First-principles data

* orthorhombic Co₅RuTaTi (Pmm2, #25): MACE-MPA-0 (machine-learned potential) shear modulus (VRH average) 91.32 GPa, polycrystalline Young's modulus (Hill) 239.7 GPa, Voigt-Reuss-Hill Poisson ratio ν_VRH 0.313, vL (polycrystal) 5.661 km/s, polycrystalline transverse sound velocity 2.956 km/s, Debye temperature (elastic) 425.3 K
* tetragonal Nb₂TaSbO₁₀ (P4mm, #99): PBEsol cell volume per atom 18.7 A^3/atom
* orthorhombic PbSn₂Si₅ (Cmm2, #35), (001) plane strained biaxially by +2%: r²SCAN a-axis lattice constant 8.412 Å, b-axis length 8.532 Å, unit-cell parameter c 5.834 Å, density ρ 4.641 g/cc, mean distance to the closest neighbouring atom 2.511 Å, shortest Pb–neighbor distance in the first coordination shell 2.644 Å
* tetragonal ordered Zr₀.₅Ti₀.₅PdSn (P4̄m2, #115), at p = 2 GPa: PBEsol (remark: without LO-TO splitting) maximum zone-center phonon frequency (no LO-TO splitting) 234 cm-1
* orthorhombic ordered Ge₀.₂₅Si₀.₇₅O₂ (Immm, #71), at p = 8 GPa: r²SCAN (remark: without LO-TO splitting) maximum zone-center phonon frequency (no LO-TO splitting) 972 cm-1
* cubic cobalt monoaluminide (P2₁3, #198), (111) plane strained biaxially by +4.5%: EAM (force field) strain energy Es 36.18 meV atom⁻¹, mean biaxial stress (tension positive) 10.69 GPa
* orthorhombic CoRhRu₂ (Pmm2, #25), (001) plane strained biaxially by +3%: r²SCAN magnetic moment 0.00 μB per atom
* orthorhombic CuLaRbO₃ (Imm2, #44): revTPSS DOS within ~0.2 eV of EF 0.150 states/eV per atom